Computed values

ordered Si0.875Ge0.125 in #146 by MACE-MPA-0 (machine-learned potential) => formation energy 0.1 eV atom⁻¹
LiGaCl4 in #12 by PBE+D3(BJ) => formation energy -1.4 eV atom⁻¹
MgCd2ZnS4 in #6 by DFT-r2SCAN => formation energy -1.1 eV atom⁻¹
α-TiCl3, nanosheet, 1-layer slab by PET-OMat-S (machine-learned potential) (remark: doubtful: it includes the strain energy of another functional's geometry) => formation energy -1.8 eV atom⁻¹
ordered In0.8Ga0.2Sb in #44 by DFT-PBEsol => formation energy -0.1 eV atom⁻¹
Sb2SeTe2 in #12 by PET-MAD-S 1.6+D3(BJ) (machine-learned potential) => formation energy -0.2 eV atom⁻¹
ZrMo2S6 in #8, nanosheet, 1-layer slab by PET-MAD-S 1.6 (machine-learned potential) (remark: doubtful: it includes the strain energy of another functional's geometry) => formation energy -1.1 eV atom⁻¹
HfZr2Ti3N6 in #12 by DFT-PBEsol => formation energy -1.9 eV atom⁻¹
PtNiSi2 in #26 by DFT-PBEsol (remark: doubtful: it includes the strain energy of another functional's geometry) => formation energy -0.6 eV atom⁻¹
Pt3NiAl6 in #156 by PET-OMat-S (machine-learned potential) => formation energy -0.9 eV atom⁻¹
TiSnSe2Te2 in #6 by PET-MAD-S 1.6 (machine-learned potential) (remark: doubtful: it includes the strain energy of another functional's geometry) => formation energy -0.6 eV atom⁻¹
InGa3Sb2As2 in Amm2 by DFT-PBE => formation energy -0.2 eV atom⁻¹
PbSiAs2 in #160, nanosheet, 1-layer slab by DFT-PBE (remark: doubtful: it includes the strain energy of another functional's geometry) => formation energy 0.1 eV atom⁻¹
Ge4O2SeTe in #6 by SevenNet-l3i5 (machine-learned potential) (remark: doubtful: it includes the strain energy of another functional's geometry) => formation energy -0.5 eV atom⁻¹
RhSi in #14 by PET-OMAD-S (machine-learned potential) => formation energy -0.9 eV atom⁻¹ [experimental value: RhSi (P213): formation enthalpy = -122.17 kJ/mol, or -0.63312 eV/atom]
Bi4S3Se3, sheet by DFT (LDA) (remark: doubtful: it includes the strain energy of another functional's geometry) => formation energy -0.3 eV atom⁻¹
Pt3Se4Te2 in #156 by DFT-r2SCAN (remark: doubtful: it includes the strain energy of another functional's geometry) => formation energy -0.4 eV atom⁻¹
GeSiN2O in #8 by DFT-PBE => formation energy -1.1 eV atom⁻¹
In3ScO6 in #146 by DFT-PBEsol => formation energy -2.1 eV atom⁻¹
MgZn2O3 in Cm by DFT-PBE => formation energy -1.9 eV atom⁻¹
Tl2TiF6 in P-3m1 by DFT (LDA) => formation energy -2.9 eV atom⁻¹
FeNiS4 in P2/m by optB88-vdW (remark: doubtful: it includes the strain energy of another functional's geometry) => formation energy -0.6 eV atom⁻¹
CaZrGa2Pb2 in #38 by DFT (LDA) (remark: doubtful: it includes the strain energy of another functional's geometry) => formation energy -0.3 eV atom⁻¹
Fe2CoNi2 in #44 by DFT-PBEsol (remark: doubtful: it includes the strain energy of another functional's geometry) => formation energy 0.0 eV atom⁻¹
In5AlAs2P4 in #25 by WC (remark: doubtful: it includes the strain energy of another functional's geometry) => formation energy -0.3 eV atom⁻¹
CuGaBr4 in C2/m by DFT (LDA) (remark: doubtful: it includes the strain energy of another functional's geometry) => formation energy -0.8 eV atom⁻¹
K4Ag2NbVS8 in #22 by DFT-r2SCAN => formation energy -1.2 eV atom⁻¹
ordered AlP0.2As0.8 in #44 by DFT (LDA) (remark: doubtful: it includes the strain energy of another functional's geometry) => formation energy -0.5 eV atom⁻¹
AlIn3P4 in P-43m by MS2 (remark: doubtful: it includes the strain energy of another functional's geometry) => formation energy -0.4 eV atom⁻¹
In6Al5GaP10As2 in P1 by DFT-PBE => formation energy -0.4 eV atom⁻¹
Ba2SrCa3Hg4 in #6 by DFT-PBE (remark: doubtful: it relaxed to a cell whose proportions differ from the given one's by over 8%) => formation energy -0.6 eV atom⁻¹
YSc in #187 by DFT-PBEsol => formation energy 0.0 eV atom⁻¹